| crystal | space group | system | functional | remark | result |
|---|---|---|---|---|---|
| Cs$_4$I$_3$Br | Im-3m, #229 | - | PBE | - | longitudinal sound speed in the polycrystalline material 2.066 km/s; polycrystalline shear wave velocity 1.164 km/s; Θ$_D$ (elastic) 105.4 K |
| Sr$_4$As$_2$O | I4/mmm, #139 | (100)-oriented surface, film 4.9 angstroms in thickness | r2SCAN | doubtful: it includes the strain energy of another functional's geometry | surface energy per unit area 0.63 J/m2 |